crystal & space group & system & functional & remark & result \\
\hline
Ta3Zr2Fe2 & C2/m & +2.4% biaxial strain in the (001) plane & r²SCAN+SOC & - & near-Fermi-level density of states (DOS, window half-width ≈ 0.2 eV) 0.939 states/eV per atom \\
BaCuZnAl & R3m & - & r2SCAN meta-GGA & - & near-Fermi-level density of states (DOS, window half-width ≈ 0.2 eV) 0.536 states/eV per atom; mean magnitude of the group velocity on the Fermi surface 4.762 10⁵ m/s \\
Ba$_{2}$MgZnN & P4/mmm, No. 123 & - & r²SCAN+rVV10 & - & near-Fermi-level density of states (DOS, window half-width ≈ 0.2 eV) 0.637 states/eV per atom \\
WMoRuNi & Pmm2 & +0.8% uniaxial strain along [010] & AM05 & - & near-Fermi-level density of states (DOS, window half-width ≈ 0.2 eV) 0.950 states/eV per atom; mean magnitude of the group velocity on the Fermi surface 3.500 10⁵ m/s; strain energy E$_{s}$ 1.057 meV atom⁻¹; uniaxial stress (+ tensile, − compressive) 3.085 GPa \\
Co$_{6}$SiGe$_{3}$ & Cm, No. 8 & uniaxial [001] strain of -2.4% & r2SCAN meta-GGA & doubtful: the average over energy may be far from the value at the Fermi level itself, and can even change the other way & near-Fermi-level density of states (DOS, window half-width ≈ 0.2 eV) 0.384 states/eV per atom \\
Ti2W3Ni & C2 & at 2 GPa & AM05 & - & near-Fermi-level density of states (DOS, window half-width ≈ 0.2 eV) 0.932 states/eV per atom \\
Fe4GaAlN2 & P-6m2 & - & DFT-LDA & - & near-Fermi-level density of states (DOS, window half-width ≈ 0.2 eV) 0.908 states/eV per atom; spin polarisation in the vicinity of the Fermi level -7.05 %; largest on-site spin moment 0.043 Bohr magnetons \\
TaNi$_{5}$ & P$\bar{6}$2m, No. 189 & - & MS-B86bl & - & near-Fermi-level density of states (DOS, window half-width ≈ 0.2 eV) 0.794 states/eV per atom \\
V$_{3}$Nb$_{2}$ & R$\bar{3}$m, No. 166 & - & DFT-LDA & - & near-Fermi-level density of states (DOS, window half-width ≈ 0.2 eV) 1.702 states/eV per atom \\
MnNi$_{7}$ & Fm$\bar{3}$m, No. 225 & at p = 16 GPa & r2SCAN meta-GGA & - & near-Fermi-level density of states (DOS, window half-width ≈ 0.2 eV) 0.846 states/eV per atom; spin polarisation in the vicinity of the Fermi level -67.13 %; largest on-site spin moment 3.436 Bohr magnetons \\
FeCoNi$_{2}$B$_{4}$ & Pm, No. 6 & uniaxial [100] strain of +1.5% & r2SCAN meta-GGA & - & near-Fermi-level density of states (DOS, window half-width ≈ 0.2 eV) 0.411 states/eV per atom; strain energy E$_{s}$ 2.036 meV atom⁻¹; uniaxial stress (+ tensile, − compressive) 5.388 GPa \\
VSe & P63/mmc & -2% biaxial strain in the (0001) plane & r²SCAN+SOC & not the ground state; doubtful: the average over energy may be far from the value at the Fermi level itself, and can even change the other way & near-Fermi-level density of states (DOS, window half-width ≈ 0.2 eV) 0.088 states/eV per atom \\
CuAu$_{2}$Sn$_{4}$ & R$\bar{3}$m, No. 166 & - & HSE12s & - & near-Fermi-level density of states (DOS, window half-width ≈ 0.2 eV) 0.364 states/eV per atom \\
thallium(I) selenide & P$\bar{3}$m1, No. 164 & - & WC & - & near-Fermi-level density of states (DOS, window half-width ≈ 0.2 eV) 0.068 states/eV per atom \\
ZrFe$_{2}$Sb & P6$_{3}$/mmc, No. 194 & - & r2SCAN meta-GGA & not the ground state & near-Fermi-level density of states (DOS, window half-width ≈ 0.2 eV) 0.651 states/eV per atom; spin polarisation in the vicinity of the Fermi level -26.62 %; isotropic shear modulus μ (Hill approximation) 40.39 GPa; Hill-averaged Young's modulus 108.7 GPa; elastic tensor component C$_{11}$ 173.9 GPa; elastic tensor component C$_{12}$ 127.7 GPa \\
beta-W-type Nb$_{3}$In & - & under biaxial strain of +1% in the (001) plane & MS0 & - & near-Fermi-level density of states (DOS, window half-width ≈ 0.2 eV) 1.448 states/eV per atom; strain energy E$_{s}$ 2.738 meV atom⁻¹; half-trace of the in-plane stress tensor (compression negative) 2.549 GPa \\
Os$_{3}$Ge & P6$_{3}$/mmc, No. 194 & - & PBEsol+SOC & - & near-Fermi-level density of states (DOS, window half-width ≈ 0.2 eV) 1.133 states/eV per atom \\
La$_{5}$Sb$_{4}$As & Immm, No. 71 & - & MS-B86bl & - & near-Fermi-level density of states (DOS, window half-width ≈ 0.2 eV) 0.115 states/eV per atom \\
Ti$_{3}$ZnIn$_{2}$ & P4/mmm, No. 123 & - & DFT-LDA & - & near-Fermi-level density of states (DOS, window half-width ≈ 0.2 eV) 0.969 states/eV per atom \\
YPd$_{5}$Al$_{2}$ & I4/mmm, No. 139 & at p = 15 GPa & DFT (PBEsol) & - & near-Fermi-level density of states (DOS, window half-width ≈ 0.2 eV) 0.238 states/eV per atom \\
LaAuCu$_{2}$ & R3m, No. 160 & - & r2SCAN meta-GGA & - & near-Fermi-level density of states (DOS, window half-width ≈ 0.2 eV) 0.602 states/eV per atom; mean magnitude of the group velocity on the Fermi surface 4.633 10⁵ m/s; ΔE relative to Amm2 26.13 meV atom⁻¹ \\
VNi$_{5}$Cu$_{2}$ & I4/mmm, No. 139 & under biaxial strain of +2.4% in the (001) plane & HSE06 hybrid DFT & - & near-Fermi-level density of states (DOS, window half-width ≈ 0.2 eV) 0.308 states/eV per atom \\
Ta$_{2}$Co$_{2}$Al & P4/mbm, No. 127 & under biaxial strain of -1.5% in the (001) plane & DFT-LDA & - & near-Fermi-level density of states (DOS, window half-width ≈ 0.2 eV) 0.601 states/eV per atom; half-trace of the in-plane stress tensor (compression negative) -4.183 GPa \\
Mn$_{5}$Ga$_{2}$Al & I4/mmm, No. 139 & - & DFT (PBEsol) & not the ground state & near-Fermi-level density of states (DOS, window half-width ≈ 0.2 eV) 0.769 states/eV per atom; spin polarisation in the vicinity of the Fermi level -14.31 %; largest on-site spin moment 2.135 Bohr magnetons; spin-orbit-induced magnetic anisotropy energy (positive for an easy axis) 0.170 meV atom⁻¹; E$_{MCA}$/V (easy axis positive) 2.231 MJ/m³; orbital magnetic moment μ$_{L}$ of the most magnetic species 0.029 Bohr magnetons \\